Computed values

[PBE] CuGeAs [F-43m] (remark: without LO-TO splitting): ω_max(Γ) = 145 1/cm
[PBE] AlBN2 [P3m1], -3.6% biaxial strain in the (0001) plane (remark: without LO-TO splitting): ω_max(Γ) = 1014 1/cm